Simulation summary

Calculations on LiFePO4 [R-3] (+3% biaxial strain in the (0001) plane) with PBE (remark: not the ground state) yield a lattice strain perpendicular to the (0001) planes of -1.887 %. With PBEsol, we obtain for VMn [Pm-3m] (-2% biaxial strain in the (001) plane) a density of 7.931 g/cm3, a mean nearest-neighbour (NN) spacing of 2.433 angstrom, a shortest bond length from V to its first coordination sphere of 2.433 angstrom, a distance from vanadium to the furthest atom in its first coordination sphere of 2.433 angstrom and a lattice strain perpendicular to the (001) planes of 1.067 %. With GFN1-xTB (tight binding), we obtain for Ga5AlN6 (gallium aluminum nitride) [#156] an atomic volume of 13 A^3/atom. With PET-OMat-S (machine-learned potential), we obtain for Si3As4 [#220] an E_f of 0.1 eV atom⁻¹.